Computed values

compound & symmetry & method & formation energy per atom [eV atom⁻¹] \\
\hline
O₃SrTe & R3m, no. 160 & r2SCAN meta-GGA & -1.91 \\
NaSiBO4 & R3c & r²SCAN+rVV10 & -2.67 \\